Calculated properties

## monoclinic MnSiS4 (C2/m)
r2SCAN+rVV10 shifted to the HSE06 gap results
calculated optical absorption onset relative to Eg: 0.47 eV
lowest photon energy with direct absorption coefficient α_dir ≥ 10 μm⁻¹: 2.05 eV
direct optical absorption coefficient α at λ = 589 nm: 14 per μm
limiting efficiency of a 0.5-micrometre-thick solar cell based on the direct absorption spectrum: 19.2 %

## Mg3Ag4In2Ga2 (P-3m1)
r2SCAN results
E_form: -0.09 eV atom⁻¹